Computed values

## ordered Si₀.₅Ge₀.₅ [P1, No. 1], neutral Si vacancy (V_Si) (site 4 of 6), cell size N_atoms = 24
PBEsol results
average nearest-neighbor outward relaxation at the defect site: -0.148 Å
maximum host-atom displacement: 0.354 Å

## 2H-CuGaO₂ [P6₃/mmc, No. 194], neutral Ga vacancy (V_Ga), cell size N_atoms = 32
PBEsol results
average nearest-neighbor outward relaxation at the defect site: 0.119 Å
maximum host-atom displacement: 0.152 Å

## wurtzite CdS, neutral Cd vacancy (V_Cd), cell size N_atoms = 36
PBEsol results
average nearest-neighbor outward relaxation at the defect site: -0.121 Å
maximum host-atom displacement: 0.134 Å

## zinc-blende GaSb, neutral Ga vacancy (V_Ga), cell size N_atoms = 32
PBE results
average nearest-neighbor outward relaxation at the defect site: -0.344 Å
maximum host-atom displacement: 0.344 Å

## N₃NbTaTi [Pmm2, No. 25], neutral antisite Ta on the Ti sublattice (Ta_Ti), cell size N_atoms = 24
PBEsol results
average nearest-neighbor outward relaxation at the defect site: 0.006 Å
maximum host-atom displacement: 0.027 Å

## ordered CdS₀.₅Se₀.₅ [R3̄m, No. 166], neutral Se vacancy (V_Se), cell size N_atoms = 28
r2SCAN results
average nearest-neighbor outward relaxation at the defect site: 0.158 Å
maximum host-atom displacement: 0.160 Å

## Cd₄PdPtZn₂ [Pmm2, No. 25], neutral antisite Pd on the Zn sublattice (Pd_Zn) (next to 8 Cd, 2 Pt and 2 Zn), cell size N_atoms = 32
PBE results
average nearest-neighbor outward relaxation at the defect site: -0.015 Å
maximum host-atom displacement: 0.139 Å

## Al₂GaInO₆ [R3, No. 146], neutral antisite In on the Ga sublattice (In_Ga), cell size N_atoms = 40
PBE results
average nearest-neighbor outward relaxation at the defect site: 0.104 Å
maximum host-atom displacement: 0.162 Å

## Hf2ZrTiO8 [Cmm2], neutral O vacancy (site 2 of 4), 24-atom cell
PBE results
average nearest-neighbor outward relaxation at the defect site: 0.100 Å
maximum host-atom displacement: 0.134 Å

## AgNO2 [Imm2], neutral N vacancy, 32-atom cell
r2SCAN+D3(BJ) results
average nearest-neighbor outward relaxation at the defect site: -0.579 Å
maximum host-atom displacement: 0.920 Å

## CrSe₄W [P6̄m2, No. 187], neutral Se vacancy (V_Se) (next to 3 Cr), cell size N_atoms = 24
rev-vdW-DF2 results
remark: doubtful
average nearest-neighbor outward relaxation at the defect site: 0.177 Å
maximum host-atom displacement: 0.264 Å

## GaSe₃Y [P3m1, No. 156], neutral Se vacancy (V_Se) (next to 3 Ga), cell size N_atoms = 35
PBE+D3(BJ) results
average nearest-neighbor outward relaxation at the defect site: -0.035 Å
maximum host-atom displacement: 0.744 Å

## ordered Ge₀.₅Si₀.₅O₂ [C222₁, No. 20], neutral O vacancy (V_O) (site 1 of 2), cell size N_atoms = 24
r2SCAN results
average nearest-neighbor outward relaxation at the defect site: -0.285 Å
maximum host-atom displacement: 0.474 Å

## Ag₃Li [P6₃/mmc, No. 194], neutral Li vacancy (V_Li), +3% biaxial strain in the (0001) plane, 24-atom supercell
PBEsol results
average nearest-neighbor outward relaxation at the defect site: -0.013 Å
maximum host-atom displacement: 0.028 Å

## CdNa₂O₄Si [C222₁, No. 20], neutral O vacancy (V_O) (site 2 of 2), cell size N_atoms = 32
r2SCAN results
remark: doubtful: a label or description may not fit the structure that was computed
average nearest-neighbor outward relaxation at the defect site: -0.165 Å

## ordered Sn₀.₇₅Ge₀.₂₅Se₂ [C2/m, No. 12], neutral Sn vacancy (V_Sn) (site 1 of 2), cell size N_atoms = 24
PBE+D3(BJ) results
average nearest-neighbor outward relaxation at the defect site: -0.340 Å
maximum host-atom displacement: 0.851 Å

## NaMgVO4 [Cmcm], neutral V vacancy, 28-atom cell
PBEsol results
remark: doubtful: the cell, or its vacuum, may be too small for this result
average nearest-neighbor outward relaxation at the defect site: 0.057 Å
maximum host-atom displacement: 0.663 Å

## Si9Ge3N16 [P1], neutral N vacancy (site 8 of 16), 28-atom cell
LDA results
average nearest-neighbor outward relaxation at the defect site: -0.094 Å
maximum host-atom displacement: 0.275 Å

## ordered Hg₀.₂₅Zn₀.₇₅S [P4̄m2, No. 115], neutral Zn vacancy (V_Zn) (site 1 of 2), biaxial ε_∥ = +1.2%, (001) plane in the ordered lattice's basis, cell size 32 atoms
PBEsol results
average nearest-neighbor outward relaxation at the defect site: -0.083 Å
maximum host-atom displacement: 0.118 Å

## tetradymite-type Sb₂SeTe₂, neutral Sb vacancy (V_Sb), cell size N_atoms = 35
PBE+D3(BJ) results
average nearest-neighbor outward relaxation at the defect site: -0.017 Å
maximum host-atom displacement: 0.097 Å

## Ba₂HfO₄ [I4/mmm, No. 139], neutral O vacancy (V_O) (next to 1 Hf), cell size N_atoms = 35
PBEsol results
average nearest-neighbor outward relaxation at the defect site: 0.097 Å
maximum host-atom displacement: 0.097 Å

## Mo₂Se₇TeW₂ [Pm, No. 6], neutral antisite Se on the W sublattice (Se_W) (next to 5 Se and 1 Te), cell size N_atoms = 24
PBE+D3(BJ) results
average nearest-neighbor outward relaxation at the defect site: 0.116 Å
maximum host-atom displacement: 0.230 Å

## Na2Cu2TeO6 [C2/m], neutral Cu vacancy, 33-atom cell
PBEsol results
average nearest-neighbor outward relaxation at the defect site: 0.246 Å
maximum host-atom displacement: 0.376 Å

## ordered Sn₀.₂Si₀.₈C [P3m1, No. 156], neutral Si vacancy (V_Si) (site 3 of 4), cell size N_atoms = 30
PBE results
average nearest-neighbor outward relaxation at the defect site: 0.242 Å
maximum host-atom displacement: 0.396 Å

## L12 AlFe₃, neutral Al vacancy (V_Al), cell size N_atoms = 32
PBEsol results
average nearest-neighbor outward relaxation at the defect site: -0.048 Å
maximum host-atom displacement: 0.048 Å

## BaO₆Sb₂ [P3̄1m, No. 162], neutral Sb vacancy (V_Sb), cell size N_atoms = 27
PBEsol results
average nearest-neighbor outward relaxation at the defect site: 0.184 Å
maximum host-atom displacement: 0.270 Å

## C₂TaZr [P4/mmm, No. 123], neutral antisite Ta on the Zr sublattice (Ta_Zr), cell size N_atoms = 32
PBEsol results
average nearest-neighbor outward relaxation at the defect site: -0.044 Å
maximum host-atom displacement: 0.046 Å

## M'-O₄TaY [P2/c, No. 13], neutral Ta vacancy (V_Ta), cell size N_atoms = 24
PBEsol results
average nearest-neighbor outward relaxation at the defect site: 0.252 Å
maximum host-atom displacement: 0.738 Å

## Ni₂Si₂Y [I4/mmm, No. 139], neutral Y vacancy (V_Y), cell size N_atoms = 25
PBEsol results
average nearest-neighbor outward relaxation at the defect site: -0.005 Å
maximum host-atom displacement: 0.041 Å

## hP12-B₂W, neutral B vacancy (V_B) (site 2 of 3), cell size N_atoms = 48
PBEsol results
average nearest-neighbor outward relaxation at the defect site: -0.061 Å
maximum host-atom displacement: 0.061 Å

## MnPd2Li [Fm-3m], neutral Pd vacancy, 32-atom cell
PBEsol results
average nearest-neighbor outward relaxation at the defect site: -0.077 Å
maximum host-atom displacement: 0.096 Å

## AsCuGe [F4̄3m, No. 216], neutral Cu vacancy (V_Cu), cell size N_atoms = 24
LDA results
average nearest-neighbor outward relaxation at the defect site: -0.120 Å
maximum host-atom displacement: 0.201 Å